## bare RuAl(110), C atom (bonded to N and 2 C; C-N 1.37 Å, C-C 1.41 to 1.45 Å) of intact adsorbed benzotriazole, coverage 1.00 per nm²
r2SCAN ΔSCF on r2SCAN+rVV10 geometries results
remark: not checked against measurements
core-level C 1s binding-energy shift (relative to C bonded to N and 2 C in gaseous benzotriazole, 1.38, 1.40 and 1.41 Å from its heavy neighbours, after adding the adsorbate-free surface's work function): -1.47 eV
initial-state part of the C 1s shift (relative to C bonded to N and 2 C in gaseous benzotriazole, 1.38, 1.40 and 1.41 Å from its heavy neighbours, after adding the adsorbate-free surface's work function): 1.56 eV
final-state (screening) part of the C 1s shift (relative to C bonded to N and 2 C in gaseous benzotriazole, 1.38, 1.40 and 1.41 Å from its heavy neighbours, after adding the adsorbate-free surface's work function): -3.03 eV